DFT results

crystal; space group; system; theory; remark; result
IrO2; No. 205; Si substitutional on O (SiO), substitution level 1/32; MACE-MPA-0 (machine-learned potential); -; substitution energy E_sub 2.51 eV
NbAgCs2S4; No. 70; (010) surface plane, 10.6 Å slab; PET-MAD-S 1.6+D3(BJ) (machine-learned potential); -; surface energy per unit area 0.35 J/m2
Ni8P; No. 139; (100) surface plane, 10.9 Å slab; PBEsol; -; net magnetization 0.34 Bohr magnetons per atom
Ga2Y3Ge2; No. 12; -; r2SCAN; -; mean bond length at the Ge site for 9-fold coordination 3.000 Å
VMoSe4; No. 6; 2D sheet, 1 layer thick; r2SCAN+D3(BJ); -; "average nearest-neighbor distance 2.487 Å; separation of the outermost nuclei along the surface normal 3.290 Å; a-axis lattice constant 3.310 Å; lattice parameter b 5.743 Å"
ordered In0.5Ga0.5S; No. 186; 2D sheet, 1 layer thick; r2SCAN+D4; -; ΔE_f -0.70 eV/atom
TaMg2N3; No. 12; (010) surface plane, 9.2 Å slab; HISS+SOC; doubtful: it includes the strain energy of another functional's geometry; surface energy per unit area 3.48 J/m2
tetragonal zircon VBiO4; No. 141; S substitutional on O (S_{O}), substitution level 1/24; HSE06; -; "c lattice constant 6.474 Å; average nearest-neighbor distance at the doped site 2.129 Å; volume change per atom 6.809 %"
HfFr4Te4; No. 121; (110) surface plane, 21.9 Å slab; MS0; -; ionization potential 4.02 eV
Se36S17I; No. 5; -; PBEsol+D3(BJ); doubtful: the moment doesn't fit the electron count, so bands are partly filled on this k-mesh; largest local spin magnetic moment μ_spin 0.074 Bohr magnetons
InIr4Se8; No. 119; neutral native In interstitial (In_{i}), cell size N_atoms = 26; HSEsol; -; density of states within about 0.4 eV of the Fermi energy 0.124 states/eV per atom
ordered Sr0.8Ca0.2S; No. 139; neutral S vacancy (VS) (next to 1 Ca and 5 Sr), cell size N_atoms = 30; r2SCAN; -; "cell spin magnetic moment 0.000 Bohr magnetons; largest local spin magnetic moment μ_spin 0.000 Bohr magnetons"
CuAg6; No. 139; neutral N at an interstitial site (N_{i}), cell size N_atoms = 35; PBEsol; -; density of states within about 0.4 eV of the Fermi energy 0.280 states/eV per atom
SnGe4O9; No. 5; -; r2SCAN; -; "a-axis lattice constant 7.386 Å; lattice parameter b 11.50 Å; c lattice constant 4.659 Å"
GaCr2C MAX phase; -; -; PBEsol+DMFT; -; "highest long-lived on-site d-electron moment in the paramagnetic (PM) phase 0.360 Bohr magnetons; instantaneous d-shell moment (maximum over sites) 1.936 Bohr magnetons"
WB2; No. 166; Ti substitutional on W (TiW), 25% Ti doping; PBEsol+DMFT; -; "highest long-lived on-site d-electron moment in the paramagnetic (PM) phase 0.057 Bohr magnetons; instantaneous d-shell moment (maximum over sites) 1.559 Bohr magnetons"